{"formula": "clean W(110) surface", "case": "surface W atom (bonded to 10 W, and to 2 C and Mg of the adsorbate; 0.2 Å above the adsorbate-free surface's top heavy atom; one of 2 alike) beside intact adsorbed MgCp2, adsorbed at an areal density of 0.88/nm²", "xc": "RPBE ΔSCF on r²SCAN+rVV10 geometries", "remark": "its lab check passed, but had no case like this; partly dissociated, with a bond stretched by over 18%", "W 4f7/2 BE (vs. EF, one-point calibration to experiment) [eV]": 31.29, "ΔEB(W 4f7/2) relative to the substrate line [eV]": -0.10}